Computed values

Crystal; Symmetry; System; Theory; Remark; Result
4H-SiC; P63mc; Si on C's site next to interstitial F, on the quasi-cubic site of C, net spin 1 μB at charge +2 and 0 μB at charge +1, in a metastable form at charge +1; hybrid DFT (HSE06); "one charge is never the lowest (negative U); such values missed their lab check"; "relaxation energy in charge state +2, from the equilibrium geometry of charge state +1 0.54 eV; HR factor, q = +2, starting at the q = +1 geometry 14; effective phonon energy ħΩ in charge state +2, along the +2/+1 configuration coordinate 35 meV; relaxation energy in charge state +1, from the equilibrium geometry of charge state +2 0.80 eV; HR factor, q = +1, starting at the q = +2 geometry 16; effective phonon energy ħΩ in charge state +1, along the +2/+1 configuration coordinate 45 meV"
3C-gallium phosphide; -; V_{Ga} center, net spin 2 μB at charge -1 and 1 μB at charge -2; DFT (r2SCAN); such values missed their lab check; "relaxation energy in charge state -1, from the equilibrium geometry of charge state -2 0.14 eV; HR factor, q = -1, starting at the q = -2 geometry 8.8; effective phonon energy ħΩ in charge state -1, along the -1/-2 configuration coordinate 14 meV; relaxation energy in charge state -2, from the equilibrium geometry of charge state -1 0.15 eV; HR factor, q = -2, starting at the q = -1 geometry 8.5; effective phonon energy ħΩ in charge state -2, along the -1/-2 configuration coordinate 16 meV"
rutile titanium dioxide; P4_2/mnm; Cu_{Ti} center, net spin 1 μB at charge -2 and 0 μB at charge -3; DFT (r2SCAN); "depends on the cell's size; such values missed their lab check"; "relaxation energy in charge state -2, from the equilibrium geometry of charge state -3 0.62 eV; HR factor, q = -2, starting at the q = -3 geometry 11; effective phonon energy ħΩ in charge state -2, along the -2/-3 configuration coordinate 43 meV; relaxation energy in charge state -3, from the equilibrium geometry of charge state -2 0.60 eV; HR factor, q = -3, starting at the q = -2 geometry 11; effective phonon energy ħΩ in charge state -3, along the -2/-3 configuration coordinate 39 meV"
beta-gallium(III) oxide; C2/m; V_{O}-S_{O} associate, on the O site with 3 Ga neighbours at a mean 1.91 Å and the O site with 3 Ga neighbours at a mean 1.87 Å, net spin 1 μB at charge +1 and 0 μB at charge 0, in a metastable form at charge +1; DFT (r2SCAN); "one charge is never the lowest (negative U); such values missed their lab check"; "relaxation energy in charge state +1, from the equilibrium geometry of charge state 0 0.93 eV; HR factor, q = +1, starting at the q = 0 geometry 33; effective phonon energy ħΩ in charge state +1, along the +1/0 configuration coordinate 22 meV; relaxation energy in charge state 0, from the equilibrium geometry of charge state +1 1.15 eV; HR factor, q = 0, starting at the q = +1 geometry 34; effective phonon energy ħΩ in charge state 0, along the +1/0 configuration coordinate 28 meV"
alpha-Al2O3; R-3c; interstitial N, net spin 0 μB at charge +3 and 1 μB at charge +2; hybrid DFT (HSE06); "the same atoms are lower as another defect; such values missed their lab check"; "relaxation energy in charge state +3, from the equilibrium geometry of charge state +2 2.31 eV; HR factor, q = +3, starting at the q = +2 geometry 30; effective phonon energy ħΩ in charge state +3, along the +3/+2 configuration coordinate 73 meV; relaxation energy in charge state +2, from the equilibrium geometry of charge state +3 5.70 eV; HR factor, q = +2, starting at the q = +3 geometry 120; effective phonon energy ħΩ in charge state +2, along the +3/+2 configuration coordinate 47 meV"
silicon-I; -; O_{i}-F_{i} associate, net spin 0 μB at charge +1 and 1 μB at charge 0; HISS; "one charge is never the lowest (negative U); from an extrapolated curve; such values missed their lab check"; "relaxation energy in charge state 0, from the equilibrium geometry of charge state +1 0.32 eV; HR factor, q = 0, starting at the q = +1 geometry 15"
bixbyite In2O3; Ia-3; N on O's site next to a vacancy of O, net spin 0 μB at charge +3 and 1 μB at charge +2, in a metastable form at charge +2; HISS; "one charge is never the lowest (negative U); the pair isn't bound at some charges; such values missed their lab check"; "relaxation energy in charge state +3, from the equilibrium geometry of charge state +2 0.75 eV; HR factor, q = +3, starting at the q = +2 geometry 25; effective phonon energy ħΩ in charge state +3, along the +3/+2 configuration coordinate 24 meV; effective phonon energy ħΩ in charge state +2, along the +3/+2 configuration coordinate 19 meV"
wurtzite aluminum nitride; -; S_{N} center, net spin 0 μB at charge +1 and 1 μB at charge 0; hybrid DFT (HSE06); "from an extrapolated curve; such values missed their lab check"; "relaxation energy in charge state 0, from the equilibrium geometry of charge state +1 1.23 eV; HR factor, q = 0, starting at the q = +1 geometry 21"
baddeleyite-type hafnia; -; H_{i}-Ta_{Hf} associate, net spin 1 μB at charge -1 and 2 μB at charge -2, in a metastable form at charge -1; HISS; "the pair isn't bound at some charges; such values missed their lab check"; "relaxation energy in charge state -1, from the equilibrium geometry of charge state -2 0.97 eV; HR factor, q = -1, starting at the q = -2 geometry 19; effective phonon energy ħΩ in charge state -1, along the -1/-2 configuration coordinate 45 meV; relaxation energy in charge state -2, from the equilibrium geometry of charge state -1 0.91 eV; HR factor, q = -2, starting at the q = -1 geometry 18; effective phonon energy ħΩ in charge state -2, along the -1/-2 configuration coordinate 42 meV"
HZO; Pc; S_{O} center, on the O site with 2 Hf + 1 Zr neighbours at a mean 2.11 Å, net spin 0 μB at charge +4 and 1 μB at charge +3, in a metastable form at charge +4; HISS; "it has rearranged away from the named sites; one charge is never the lowest (negative U); such values missed their lab check"; "relaxation energy in charge state +4, from the equilibrium geometry of charge state +3 2.48 eV; HR factor, q = +4, starting at the q = +3 geometry 48; effective phonon energy ħΩ in charge state +4, along the +4/+3 configuration coordinate 49 meV; relaxation energy in charge state +3, from the equilibrium geometry of charge state +4 1.90 eV; HR factor, q = +3, starting at the q = +4 geometry 55; effective phonon energy ħΩ in charge state +3, along the +4/+3 configuration coordinate 31 meV"
zinc-blende SiGe; F-43m; O_{i}-H_{i} associate, an ordered alloy, net spin 1 μB at charge 0 and 0 μB at charge -1; DD-r2SCAN; "one charge is never the lowest (negative U); from an extrapolated curve; such values missed their lab check"; "relaxation energy in charge state 0, from the equilibrium geometry of charge state -1 0.35 eV; HR factor, q = 0, starting at the q = -1 geometry 22"
beta-silicon nitride; P6_3/m; H_{i}-Ti_{Si} associate, net spin 0 μB at charge +1 and 1 μB at charge 0, in a metastable form at charge 0; DFT (r2SCAN); such values missed their lab check; "relaxation energy in charge state +1, from the equilibrium geometry of charge state 0 0.75 eV; HR factor, q = +1, starting at the q = 0 geometry 11; effective phonon energy ħΩ in charge state +1, along the +1/0 configuration coordinate 60 meV; relaxation energy in charge state 0, from the equilibrium geometry of charge state +1 0.74 eV; HR factor, q = 0, starting at the q = +1 geometry 11; effective phonon energy ħΩ in charge state 0, along the +1/0 configuration coordinate 58 meV"
zinc-blende GaAs; F-43m; Te on As's site next to a vacancy of As, net spin 1 μB at charge +1 and 0 μB at charge 0; DD-r2SCAN; "one charge is never the lowest (negative U); such values missed their lab check"; relaxation energy in charge state 0, from the equilibrium geometry of charge state +1 0.50 eV
IGZO; P2/m; O_{i}-Ga_{Zn} associate, with its cations ordered, net spin 1 μB at charge 0 and 0 μB at charge -1; DD-r2SCAN; "one charge is never the lowest (negative U); such values missed their lab check"; "relaxation energy in charge state 0, from the equilibrium geometry of charge state -1 1.36 eV; HR factor, q = 0, starting at the q = -1 geometry 45; effective phonon energy ħΩ in charge state 0, along the 0/-1 configuration coordinate 27 meV; relaxation energy in charge state -1, from the equilibrium geometry of charge state 0 1.88 eV; HR factor, q = -1, starting at the q = 0 geometry 60; effective phonon energy ħΩ in charge state -1, along the 0/-1 configuration coordinate 29 meV"
C; Fd-3m; Al on C's site next to a vacancy of C, net spin 1 μB at charge 0 and 2 μB at charge -1; hybrid DFT (HSE06); such values missed their lab check; "relaxation energy in charge state 0, from the equilibrium geometry of charge state -1 0.13 eV; HR factor, q = 0, starting at the q = -1 geometry 1.8; effective phonon energy ħΩ in charge state 0, along the 0/-1 configuration coordinate 71 meV; relaxation energy in charge state -1, from the equilibrium geometry of charge state 0 0.13 eV; HR factor, q = -1, starting at the q = 0 geometry 1.9; effective phonon energy ħΩ in charge state -1, along the 0/-1 configuration coordinate 68 meV"
hexagonal lanthana; -; C_{La} center, net spin 3 μB at charge +4 and 2 μB at charge +3, in a metastable form at charge +3; DFT (r2SCAN); "it has rearranged away from the named sites; the same atoms are lower as another defect; the spin is unsure; one charge would lose its carrier to a band; from an extrapolated curve; such values missed their lab check"; "relaxation energy in charge state +4, from the equilibrium geometry of charge state +3 0.48 eV; HR factor, q = +4, starting at the q = +3 geometry 16"